RbNi2O4 (space group P21/m) | r2SCAN meta-GGA | O-p weight at the VB edge: 61 %
beta-barium fluorozirconate | r2SCAN meta-GGA | heat of formation: -4.2 eV per atom
Y3Fe5O12 (space group C2) | r²SCAN+U (remark: the magnetic order is undecided) | total magnetic moment per atom: 0.2 Bohr magnetons per atom [measured: Y3Fe5O12 (cubic): saturation moment per atom 0.25 μB (low temperature)]
Pt₃Sc₂Ge₂ (space group Pbam) | r2SCAN meta-GGA | atomic volume: 17 Å³/atom
Li₂NaAs (space group Fm-3m) | the RPA on formation and cohesion (on PBEsol's orbitals) | formation energy in the random phase approximation: -0.70 eV per atom | cohesive energy in the random-phase approximation: 2.39 eV per atom
FeCrO3 (space group P21/c), transition: Néel | r²SCAN+U fit to orders | Néel temperature in the mean-field approximation from a fit to the energies of magnetic configurations: 684 K | Weiss temperature θ from a fit to spin-configuration energies: -778 K
α-cesium monoantimonide | GGA-PBE | density: 4.24 g/cm^3 | decomposition energy ΔEd (compound minus competing phases): -35 meV/atom | E_coh: 2.17 eV per atom [measured: density 4.58 g/cm³ (X-ray)]
double perovskite barium manganese tungstate | HSE06 hybrid DFT | computed minimum direct energy gap: 3.32 eV | density: 7.34 g/cm^3
RbFe2F6 (space group Fd-3m) | r²SCAN+rVV10 | heat of formation: -2.7 eV per atom
FeLa₃Sb₆ (space group Cmme) | r2SCAN meta-GGA | density: 6.80 g/cm^3 | decomposition energy ΔEd (compound minus competing phases): 53 meV/atom | E_coh: 4.05 eV per atom | N(EF): 0.32 per eV per atom
Nb₂HfB₂C (space group Cmmm) | r2SCAN meta-GGA | atomic volume: 12 Å³/atom
NbLi₂NaO₄ (space group Pc), NM calculation | r2SCAN meta-GGA | heat of formation: -2.5 eV per atom
ZnAu₂Rb₂As₂ (space group C2/m) | r²SCAN with spin-orbit coupling | valence-band-edge spin splitting calculated with r²SCAN: 0.000 meV | valence-band-edge Rashba constant calculated with r²SCAN: 0.00 eV Å | r²SCAN spin-splitting energy ΔE at the CBM: 0.000 meV | Rashba coupling strength αR at the bottom of the conduction band in r2SCAN: 0.00 eV Å | valley splitting at the valence band maximum (r2SCAN): 0.000 meV
GaTlF₄ (space group I4/mcm) | r2SCAN meta-GGA | total magnetic moment per atom: 0.0 Bohr magnetons per atom
Be₄LaNaN₄ (space group I422) | r2SCAN meta-GGA | G: 65.1 GPa | Young's modulus: 166 GPa
CsAgO2 (space group Cmcm) | r²SCAN+rVV10 | atomic volume: 23 Å³/atom